## tetragonal SrRhZn (space group P4/nmm)
PET-OMAD-S (machine-learned potential) results
shear modulus (Hill average): 25.43 GPa
Young's modulus (Hill average): 61.87 GPa
elastic constant C11: 93.27 GPa
elastic constant C12: 25.85 GPa
elastic constant C13: 21.51 GPa
elastic constant C33: 37.18 GPa

## Cu3AgPb2Te6 (space group P1)
PET-MAD-S 1.6 (machine-learned potential) results
shear modulus (Hill average): 10.39 GPa
Young's modulus (Hill average): 28.86 GPa
highest zone-centre vibration of the computed cell: 177.9 cm⁻¹
energy of mixing from Cu2PbTe3 and Ag2PbTe3 in the Imm2 structure: 1.046 meV/atom
Poisson's ratio (Hill average): 0.389
longitudinal speed of sound in a polycrystal: 2.950 km/s

## monoclinic PdPtAg2O4 (space group P2/m)
MACE-MPA-0 (machine-learned potential) results
shear modulus (Hill average): 26.16 GPa
Young's modulus (Hill average): 71.13 GPa
highest zone-centre vibration of the computed cell: 465.8 cm⁻¹
energy of mixing from PdAgO2 and PtAgO2 in the P2/m structure: 4.520 meV/atom
Poisson's ratio (Hill average): 0.360
longitudinal speed of sound in a polycrystal: 3.737 km/s

## orthorhombic LaCeCuO4 (space group Cmcm)
MACE-MPA-0 (machine-learned potential) results
shear modulus (Hill average): 56.15 GPa
Young's modulus (Hill average): 147.9 GPa
highest zone-centre vibration of the computed cell: 478.4 cm⁻¹
Poisson's ratio (Hill average): 0.317
longitudinal speed of sound in a polycrystal: 5.516 km/s
transverse speed of sound in a polycrystal: 2.853 km/s

## tetragonal AuIn2 (space group I4/mcm)
PET-MAD-S 1.6 (machine-learned potential) results
shear modulus (Hill average): 9.81 GPa
Young's modulus (Hill average): 27.79 GPa
elastic constant C11: 95.39 GPa
elastic constant C12: 43.00 GPa
elastic constant C13: 49.45 GPa
elastic constant C33: 53.04 GPa

## orthorhombic HfNbZr2Ti4As4 (space group Amm2)
PET-MAD-S 1.6 (machine-learned potential) results
shear modulus (Hill average): 60.02 GPa
Young's modulus (Hill average): 155.5 GPa
highest zone-centre vibration of the computed cell: 345.7 cm⁻¹
energy of mixing from HfZrTi2As2 and NbZrTi2As2 in the Cmcm structure: -1.681 meV/atom
Poisson's ratio (Hill average): 0.295
longitudinal speed of sound in a polycrystal: 5.221 km/s

## tetragonal Y5PdTe4 (space group I4/m)
PET-MAD-S 1.6 (machine-learned potential) results
shear modulus (Hill average): 24.94 GPa
Young's modulus (Hill average): 63.36 GPa
elastic constant C11: 79.85 GPa
elastic constant C12: 25.76 GPa
elastic constant C13: 19.55 GPa
elastic constant C33: 130.6 GPa

## tetragonal BaFeRhAs2 (space group I-4m2)
SevenNet-0 (machine-learned potential) results
shear modulus (Hill average): 21.45 GPa
Young's modulus (Hill average): 57.10 GPa
elastic constant C11: 109.7 GPa
elastic constant C12: 46.76 GPa
elastic constant C13: 40.63 GPa
elastic constant C33: 59.76 GPa

## orthorhombic Pd5Ag2Au (space group Cmmm)
EAM (force field) results
shear modulus (Hill average): 40.60 GPa
Young's modulus (Hill average): 112.7 GPa
highest zone-centre vibration of the computed cell: 196.5 cm⁻¹
energy of mixing from Pd5Ag3 and Pd5Au3 in the Cmmm structure: 1.683 meV/atom
Poisson's ratio (Hill average): 0.388
longitudinal speed of sound in a polycrystal: 4.180 km/s

## monoclinic Ag3PtAlGa (space group Pm)
SevenNet-l3i5 (machine-learned potential) results
shear modulus (Hill average): 16.73 GPa
Young's modulus (Hill average): 47.46 GPa
highest zone-centre vibration of the computed cell: 312.5 cm⁻¹
Poisson's ratio (Hill average): 0.418
longitudinal speed of sound in a polycrystal: 3.423 km/s
transverse speed of sound in a polycrystal: 1.284 km/s

## Zr8Cu (space group I4/mmm)
PET-MAD-S 1.6 (machine-learned potential) results
remark: doubtful: it relaxed to a cell whose proportions differ from the given one's by over 8%
shear modulus (Hill average): 22.19 GPa
Young's modulus (Hill average): 61.04 GPa
elastic constant C11: 112.3 GPa
elastic constant C12: 68.17 GPa
elastic constant C13: 73.65 GPa
elastic constant C33: 85.38 GPa

## monoclinic FeCu4Se3S (space group Cm)
MACE-MPA-0 (machine-learned potential) results
shear modulus (Hill average): 27.71 GPa
Young's modulus (Hill average): 71.26 GPa
highest zone-centre vibration of the computed cell: 288.8 cm⁻¹
energy of mixing from FeCu4S4 and FeCu4Se4 in the I-42m structure: 2.495 meV/atom
Poisson's ratio (Hill average): 0.286
longitudinal speed of sound in a polycrystal: 4.058 km/s